[DFT-r2SCAN] Ca4InPt [C2/c]: occupation n_5d per Pt atom = 9.4, normalized first moment of the occupied Pt 5d projected density of states about EF = -3.38 eV, occupation n_5s per In atom = 1.7, normalized first moment of the occupied In 5s projected density of states about EF = -5.30 eV, occupation n_5p per In atom = 3.7, normalized first moment of the occupied In 5p projected density of states about EF = -1.23 eV
[r2SCAN+rVV10] Ce2SBr2 [R-3m]: formation energy from the elements = -2.1 eV/atom
[DFT-HSE06] GaIrO4 [P21/c]: calculated minimum direct band gap = 1.25 eV
[DFT-r2SCAN] H8Rh3 [Pm-3m]: mean atomic volume = 7 Å^3/atom